Computed values

## In8P3NAs4 in R3m
DFT-PBEsol results
excess enthalpy over a mechanical mixture of R3m In₂PAs and R3m In₂NAs: 16.62 meV atom⁻¹